Simulation summary

* GeSi4C5 (space group I-4m2, No. 119): r2SCAN (remark: without LO-TO splitting) highest optical phonon frequency at Γ 931 1/cm